Calculated properties

compound & symmetry & case & functional & computed E$_{g}$ [eV] & experiment \\
\hline
LiVP & P4/nmm & - & PBEsol & 0.00 & - \\
Nb$_{2}$O$_{3}$BrCl$_{3}$ & No. 33 & - & an optimally tuned hybrid with spin-orbit coupling & 4.64 & - \\
tetragonal barium calcium oxide BaCaO2 & P4/mmm & - & r²SCAN & 2.49 & - \\
SnWO$_{4}$ & No. 9 & - & HSE06 & 1.72 & SnWO4 (β, P213): band gap = 2.7 eV (approximate) \\
LiTl$_{2}$YCl$_{6}$ & No. 225 & - & r²SCAN+rVV10 & 4.57 & - \\
ReAg$_{3}$P$_{2}$ & No. 187 & - & PBEsol & 0.00 & - \\
K$_{2}$Bi$_{2}$Ta$_{2}$WO$_{12}$ & No. 41 & - & r²SCAN & 1.06 & - \\
Y4SiBi2Br & I4/mmm & - & r²SCAN & 0.00 & - \\
Cs2Al[B(OH)4](OH)4 & P-4 & - & DD-RSH-CAM with spin-orbit coupling & 9.56 & - \\
Th$_{3}$Pt$_{5}$H & No. 189 & - & PBEsol & 0.00 & - \\
NbMoO$_{5}$Br & No. 8 & - & HSE06 & 2.30 & - \\
CsAsF$_{6}$ & No. 148 & - & HSE06 & 8.36 & - \\
Tl5Se2I & I4/mcm & - & HSE06 & 1.03 & - \\
ZrHg$_{3}$Cd$_{5}$ & No. 42 & - & r²SCAN+rVV10 & 0.00 & - \\
β-BaP$_{2}$O$_{6}$ & - & - & DD-RSH-CAM with spin-orbit coupling & 10.05 & - \\
LiHg(BF4)F2 & P1 & start: r²SCAN & GW (G0W0@r²SCAN) & 9.14 & - \\
NbRuP & No. 62 & - & r²SCAN & 0.00 & - \\
CaHg2Cl4 & P21/c & - & r²SCAN+rVV10 & 2.87 & - \\
CsLuS$_{2}$ & No. 194 & - & HSE06 & 3.13 & - \\
RbBrClF & No. 99 & - & HSE06 & 3.34 & - \\
Sr$_{2}$YbPt$_{2}$ & No. 164 & - & r²SCAN & 0.00 & - \\
AsBrCl$_{4}$ & No. 215 & - & HSE06 & 1.58 & - \\
LiAgSe & No. 216 & - & r²SCAN & 0.69 & - \\
Hg$_{3}$BO$_{3}$ & No. 148 & - & HSE06 & 2.11 & - \\